tetragonal CaLaLi5Te2 in P4/nmm, No. 129, spin polarisation off by r²SCAN → mean atomic volume 27.6 Å3/atom